Task: estimate the HSE06 result for a nearest-neighbor V(Si)–F(C) pair in 4H-SiC [P63mc] (4H polytype, charge +1, spin 1, on the hexagonal site of Si and the quasi-cubic site of C, about Cs symmetry, nucleus: Si with 4 C at 1.83 to 1.90 Å, 1.83 Å from the atom with the most spin, mean of 2 alike, the higher in isotropic coupling's size of 2 such).
Answer: integrated spin magnetization in the atom's Voronoi volume 0.010 electrons, integrated s spin density inside the atomic PAW sphere -0.002 electrons, PAW-sphere p spin population of the atom -0.004 electrons and Nd↑ − Nd↓ in the atom's PAW sphere 0.009 electrons

Task: estimate the DD-PBE0 on HSE06 geometries result for Ge on Si's site next to interstitial C in diamond cubic Si [Fd-3m] (charge +1, spin 1/2, about Cs symmetry, nucleus: Si with 4 Si at 2.34 to 2.36 Å, 3.28 Å from the atom with the most spin, mean of 2 alike) (remark: sensitive to the k-mesh).
Answer: integrated spin magnetization in the atom's Voronoi volume 0.036 electrons